First-principles data

According to PET-OMat-S (machine-learned potential), CaPdAgSi2 (calcium palladium silver silicide) (I-4m2) has a B0 of 92 GPa.
At the PET-MAD-S 1.6 (machine-learned potential) level, LiAg2InCl6 (lithium silver indium chloride) (R3) shows a B0 of 31 GPa.
At the PBEsol level, Ca2Ir4ZnSn3 intermetallic (P-4m2) shows a B0 of 121 GPa.
According to BEEF-vdW, MgCuP (magnesium copper phosphide) (P4/nmm) has a B0 of 89 GPa.
At the PET-OMat-S (machine-learned potential) level, Ag3CuAl4 intermetallic (Pmmm) shows a B0 of 89 GPa.
According to PET-OMat-S+D3(BJ) (machine-learned potential), Li2SiSe3 (Cc) has a B0 of 34 GPa.
According to vdW-DF-cx, AlHgSbSe (R3m) has a B0 of 52 GPa.
At the PET-MAD-S 1.6 (machine-learned potential) level, GaGeSb (P-3m1) shows a B0 of 52 GPa.
At the PET-MAD-S 1.6+D3(BJ) (machine-learned potential) level, Al2HgPo4 (I-4) shows a B0 of 29 GPa.
According to PBEsol, Nb2PtSi2 (niobium platinum silicide) (Immm) has a B0 of 222 GPa.
At the AM05 level, LiAlSe2 (I-42d) shows a B0 of 37 GPa.
At the SOGGA level, Ba4AsI5 (Immm) shows a B0 of 17 GPa.
According to PBEsol, Y2PdAg intermetallic (Fm-3m) has a B0 of 87 GPa.
According to PET-OMat-S (machine-learned potential), VRu8 intermetallic (I4/mmm) has a B0 of 278 GPa.
According to PET-OMat-S (machine-learned potential), Pt5NiP (platinum nickel phosphide) (P4/mmm) has a B0 of 215 GPa.
According to PET-OMat-S+D3(BJ) (machine-learned potential), RbKS (rubidium potassium sulfide) (Pnma) has a B0 of 20 GPa.